Computed values

[ωB97M-V/SMD//B3LYP-D4] fourth intermediate in the aqueous cleavage of the Ge-Sn bond of GeF3-SnH3 (a cluster model of GeSn) by F⁻, 3 further explicit waters, etchant at 1 mol/L, associative path; at this point: with the bond broken and a new group on the center: IAO charge on the central Ge atom = 1.88 e, intrinsic atomic orbital (IAO) charge of the departing tin = -0.12 e
[ωB97M-V/SMD//B3LYP-D4] the third transition state in the aqueous oxidation of the Ge-Si bond of Ge(SiH3)2F-SiH3 (a cluster model of SiGe) by HO2⁻, 3 further explicit waters, etchant at 1 mol/L, multistep oxidation; at this point: Ge-O forms and O-O breaks: IAO charge on the central Ge atom = 0.04 e, intrinsic atomic orbital (IAO) charge of the departing silicon = 1.02 e, forming-bond Ge–O Wiberg index = 0.15
[ωB97M-V/SMD//B3LYP-D4] third transition state in the aqueous oxidation of the Ge-Si bond of Ge(OSiH3)3-SiH3 (a cluster model of SiGe under its native oxide) by peracetic acid, 3 further explicit waters, etchant at 1 mol/L, multistep oxidation; at this point: 2 Ge-O bonds form and O-O breaks: IAO charge on the central Ge atom = 0.92 e, intrinsic atomic orbital (IAO) charge of the departing silicon = 1.02 e, forming-bond Ge–O Wiberg index = 0.26
[ωB97M-V/SMD//B3LYP-D4] third transition state in the aqueous cleavage of the Ge-Ge bond of Ge(GeH3)(OH)2-GeH3 (a cluster model of germanium) by water (helped by NH3), 3 further explicit waters, etchant at 1 mol/L, associative path; at this point: H transfer: IAO charge on the central Ge atom = 1.31 e, intrinsic atomic orbital (IAO) charge of the departing germanium = -0.09 e
[ωB97M-V/SMD//B3LYP-D4] fourth transition state in the aqueous cleavage of the Ge-O bond of GeF3-OSiH3 (a cluster model of SiGe's oxide) by H2O2 (keeping its O-O bond), 3 further explicit waters, etchant at 1 mol/L, associative path; at this point: Ge-O breaks: IAO charge on the central Ge atom = 1.88 e, intrinsic atomic orbital (IAO) charge of the departing oxygen = -0.88 e
[ωB97M-V/SMD//B3LYP-D4] the intermediate in the aqueous cleavage of the Ge-Ge bond of Ge(GeH3)(OH)2-GeH3 (a cluster model of germanium) by HCl, 3 further explicit waters, etchant at 1 mol/L, its parts already together, direct path with no adduct; at this point: with the bond broken and a new group on the center: IAO charge on the central Ge atom = 1.17 e, intrinsic atomic orbital (IAO) charge of the departing germanium = -0.37 e, Wiberg bond index (WBI) for the new Ge-Cl bond = 0.80
[ωB97M-V/SMD//B3LYP-D4] second intermediate in the aqueous cleavage of the Ge-Ge bond of Ge(GeH3)(OH)2-GeH3 (a cluster model of germanium) by water (helped by ethylenediamine), 3 further explicit waters, etchant at 1 mol/L, associative path; at this point: with the bond broken and a new group on the center: IAO charge on the central Ge atom = 1.34 e, intrinsic atomic orbital (IAO) charge of the departing germanium = -0.41 e
[ωB97M-V/SMD//B3LYP-D4] third intermediate in the aqueous cleavage of the Ge-Si bond of GeHF2-SiH3 (a cluster model of SiGe) by F⁻, 3 further explicit waters, etchant at 1 mol/L, associative path; at this point: with the bond broken and a new group on the center: IAO charge on the central Ge atom = 1.62 e, intrinsic atomic orbital (IAO) charge of the departing silicon = -0.26 e, Wiberg bond index (WBI) for the new Ge-O bond = 0.42
[ωB97M-V/SMD//B3LYP-D4] second intermediate in the aqueous oxidation of the Ge-Si bond of Ge(SiH3)(OH)2-SiH3 (a cluster model of SiGe) by H2O2, 6 further explicit waters, etchant at 1 mol/L, multistep oxidation; at this point: with the bond broken and nothing in its place: IAO charge on the central Ge atom = 0.41 e, intrinsic atomic orbital (IAO) charge of the departing silicon = 1.00 e
[ωB97M-V/SMD//B3LYP-D4] the third intermediate in the aqueous cleavage of the Ge-Sn bond of GeF3-SnH3 (a cluster model of GeSn) by OH⁻, 3 further explicit waters, etchant at 1 mol/L, associative path; at this point: with the bond broken and a new group on the center: IAO charge on the central Ge atom = 1.86 e, intrinsic atomic orbital (IAO) charge of the departing tin = -0.13 e
[ωB97M-V/SMD//B3LYP-D4] second intermediate species formed when an aqueous NH₂O⁻ ion breaks the germanium–silicon bond of the SiGe model compound Ge(SiH₃)(OH)₂-SiH₃, 3 further explicit waters, etchant at 1 mol/L, associative path; at this point: with the bond broken and a new group on the center: IAO charge on the central Ge atom = 1.28 e, intrinsic atomic orbital (IAO) charge of the departing silicon = -0.28 e
[ωB97M-V/SMD//B3LYP-D4] intermediate in the aqueous cleavage of the Ge-Ge bond of GeH2(GeH3)-GeH3 (a cluster model of germanium) by water (helped by H3PO4), 3 further explicit waters, etchant at 1 mol/L, direct path with no adduct; at this point: with the bond broken and a new group on the center: IAO charge on the central Ge atom = 0.66 e, intrinsic atomic orbital (IAO) charge of the departing germanium = -0.28 e, Wiberg bond index (WBI) for the new Ge-O bond = 0.60